Calculated properties

r²SCAN gives a neutral V_F center in Cs₂BiF₆ (P3̄m1) (27-atom cell) a mean outward shift of the defect site's first shell of neighbours of -0.253 Å and a largest shift of a host atom of 0.471 Å.
r²SCAN predicts that a neutral Sr-on-In antisite (site 3 of 4) in SrMg2In9 (P4/mmm) (24-atom cell) has a mean outward shift of the defect site's first shell of neighbours of 0.036 Å and a largest shift of a host atom of 0.593 Å.
r²SCAN gives a neutral V_O center (site 2 of 2) in Pb₂HfRuO₆ (I4/m) (30-atom cell) a mean outward shift of the defect site's first shell of neighbours of 0.007 Å and a largest shift of a host atom of 0.681 Å.
GGA-PBEsol predicts that a neutral Cu_S center in Cu₃TeS₃F (R3m) (32-atom cell) has a mean outward shift of the defect site's first shell of neighbours of -0.017 Å and a largest shift of a host atom of 1.108 Å.
r²SCAN gives a neutral Ni-on-In antisite (9-fold site) in La3NiIn5 (P31m) (27-atom cell) a mean outward shift of the defect site's first shell of neighbours of -0.129 Å and a largest shift of a host atom of 0.169 Å.
r²SCAN gives a neutral Ni_Ta center (14-fold site) in Ta₄Ni₃ (Cmmm) (28-atom cell) a mean outward shift of the defect site's first shell of neighbours of -0.021 Å and a largest shift of a host atom of 0.176 Å.
r²SCAN predicts that a neutral V_F center (site 3 of 3) in CsHPtF₆ (C2) (36-atom cell) has a mean outward shift of the defect site's first shell of neighbours of 0.333 Å and a largest shift of a host atom of 2.044 Å.
r²SCAN predicts that a neutral Pt-on-Pd antisite (site 2 of 7) in PtPd14Bi (Amm2) (32-atom cell) has a mean outward shift of the defect site's first shell of neighbours of -0.002 Å and a largest shift of a host atom of 0.010 Å.
r²SCAN+D3(BJ) predicts that a neutral S vacancy (site 4 of 6) in HfSn4S6Se4 (P3m1) (45-atom cell) has a mean outward shift of the defect site's first shell of neighbours of 0.064 Å and a largest shift of a host atom of 0.625 Å.
rVV10 predicts that a neutral Vac_S center (next to 1 V and 2 W) in NbWV₂S₈ (Pmm2) (24-atom cell) has a mean outward shift of the defect site's first shell of neighbours of 0.068 Å and a largest shift of a host atom of 0.244 Å.
r²SCAN predicts that a neutral V_Zr center (site 3 of 3) in Zr₃Ta₃Al₂C₄ (P3m1) (36-atom cell) has a mean outward shift of the defect site's first shell of neighbours of 0.074 Å and a largest shift of a host atom of 0.096 Å.
r²SCAN predicts that a neutral Vac_V center (site 5 of 7) in V₁₃Cr₃ (Amm2) (32-atom cell) has a mean outward shift of the defect site's first shell of neighbours of -0.032 Å and a largest shift of a host atom of 0.181 Å.
r²SCAN gives a neutral V_Si center in Ge₃Si₂C (I4̄m2) (54-atom cell) a mean outward shift of the defect site's first shell of neighbours of -0.255 Å and a largest shift of a host atom of 0.397 Å.
r²SCAN gives a neutral V_Al center (next to 5 Al and 7 Ti) in Ti₄NbAl₅ (Cm) (30-atom cell) a mean outward shift of the defect site's first shell of neighbours of -0.010 Å and a largest shift of a host atom of 0.115 Å.
r²SCAN predicts that a neutral V_In center in In₄NPAs₂ (P4̄2m) (32-atom cell) (remark: doubtful: the result may have an error that comes from the set-up or the analysis) has a mean outward shift of the defect site's first shell of neighbours of 0.342 Å.
r²SCAN predicts that a neutral Sn-on-Ge antisite (site 3 of 3) in SnGe3 (R-3m) (32-atom cell) has a mean outward shift of the defect site's first shell of neighbours of 0.115 Å and a largest shift of a host atom of 0.140 Å.
r²SCAN predicts that a neutral V_Zr center in ZrTaNb₂ (P4/mmm) (32-atom cell) has a mean outward shift of the defect site's first shell of neighbours of -0.100 Å and a largest shift of a host atom of 0.258 Å.
r²SCAN predicts that a neutral V_Si center in Ba₂Au₃Si (Pmm2) (24-atom cell) has a mean outward shift of the defect site's first shell of neighbours of 0.270 Å and a largest shift of a host atom of 0.315 Å.
r²SCAN predicts that a neutral V_O center in Hf₄O (Pm3̄m) (40-atom cell) has a mean outward shift of the defect site's first shell of neighbours of -0.025 Å and a largest shift of a host atom of 0.025 Å.
r²SCAN gives a neutral As_Sb center (site 3 of 4) in ordered GaAs₀.₁₂₅Sb₀.₈₇₅ (Amm2) (32-atom cell) a mean outward shift of the defect site's first shell of neighbours of -0.131 Å and a largest shift of a host atom of 0.147 Å.
r²SCAN predicts that a neutral Sb_Fe center in Ca₃Fe₃Si₂SbO₁₄ (P321) (46-atom cell) (remark: not the ground state) has a mean outward shift of the defect site's first shell of neighbours of 0.002 Å and a largest shift of a host atom of 0.504 Å.
r²SCAN predicts that a neutral Pb-on-Ni antisite in Na2NiPbO4 (P2/m) (32-atom cell) has a mean outward shift of the defect site's first shell of neighbours of 0.267 Å and a largest shift of a host atom of 0.271 Å.
GGA-PBEsol gives a neutral U_Na center in beta2-Na₂UF₆ (27-atom cell) a mean outward shift of the defect site's first shell of neighbours of -0.075 Å and a largest shift of a host atom of 0.321 Å.
r²SCAN predicts that a neutral H vacancy in NaLiSiH6 (P312) (72-atom cell) has a mean outward shift of the defect site's first shell of neighbours of -0.001 Å and a largest shift of a host atom of 0.094 Å.
r²SCAN predicts that a neutral Hf-on-Ti antisite (site 2 of 2) in HfTi3Mo4C8 (P2/m) (32-atom cell) has a mean outward shift of the defect site's first shell of neighbours of 0.051 Å and a largest shift of a host atom of 0.052 Å.
GGA-PBEsol predicts that a neutral P vacancy in BaFeP (P4/nmm) (24-atom cell) has a mean outward shift of the defect site's first shell of neighbours of -0.108 Å and a largest shift of a host atom of 0.110 Å.
r²SCAN gives a neutral In_P center in ordered In₀.₇₅Ga₀.₂₅P₀.₂₅As₀.₇₅ (P1) (32-atom cell) a mean outward shift of the defect site's first shell of neighbours of 0.174 Å and a largest shift of a host atom of 0.268 Å.
r²SCAN gives a neutral V_B center in Ca₂IrB (R3m) (28-atom cell) a mean outward shift of the defect site's first shell of neighbours of 0.016 Å and a largest shift of a host atom of 0.135 Å.
r²SCAN predicts that a neutral V_Ti center in Ti₆PdBi (Pm3̄) (32-atom cell) has a mean outward shift of the defect site's first shell of neighbours of -0.014 Å and a largest shift of a host atom of 0.254 Å.
r²SCAN gives a neutral V_O center (site 3 of 8) in ordered Cd₁.₅Zn₀.₅SnO₄ (Pm) (28-atom cell) a mean outward shift of the defect site's first shell of neighbours of -0.067 Å and a largest shift of a host atom of 0.129 Å.
r²SCAN gives a neutral Al-on-Ti antisite in TiMoAlN (P-3m1) (32-atom cell) a mean outward shift of the defect site's first shell of neighbours of -0.033 Å and a largest shift of a host atom of 0.034 Å.
r²SCAN predicts that a neutral Zn-on-Sn antisite in La2Zn5Sn (P21/m) (32-atom cell) has a mean outward shift of the defect site's first shell of neighbours of -0.144 Å and a largest shift of a host atom of 0.190 Å.